First-principles data

Y<sub>2</sub>Pt<sub>2</sub>SnGe in P-4m2, tetragonal | MACE-MPA-0 (machine-learned potential) | energy of mixing from YPtSn and YPtGe in the F-43m structure: 11.44 meV/atom